DFT results

crystal & space group & case & functional & calculated band gap [eV] \\
\hline
AgAuSn2Sb2 & P-4m2 & - & hybrid DFT (HSE06) & 0.0 \\
Ag8Cu & - & (001)-oriented film, thickness ≈ 11 Å, indexed as {311} in the underlying cubic cell, Zn substituted for the outermost Ag & AM05 & 0.0 \\
Hf3TaRh2 (110) & P4/mmm & film thickness 9.2 Å & TASK & 0.0 \\
ordered Zr0.25Ti0.75N (100) & I4/mmm & film thickness 6.5 Å & DFT (r2SCAN) & 0.0 \\
perovskite strontium hafnium sulfide (100) & Pnma & film thickness 10.6 Å & hybrid DFT (HSE06) & 2.5 \\
Y4Ge2N (001) & I4/mmm & film thickness 7.5 Å & DFT (r2SCAN) & 0.0 \\
Mg2AuGaSe4 (100) & I-42m & film thickness 14.8 Å & DFT (r2SCAN) & 1.5 \\
Mg3Y3PdCu2 (10-10) & P-62m & film thickness 12.8 Å & vdW-DF2 & 0.0 \\